Computed values

single Co adatom on free-standing graphene containing a reconstructed V2(555-777) divacancy, at the highest point of the minimum-energy path through the sheet by r2SCAN+rVV10 (remark: the spin state depends on the k-mesh) → μ_Co (Hirshfeld) 0.13 Bohr magnetons, N↑ − N↓ 0.96 Bohr magnetons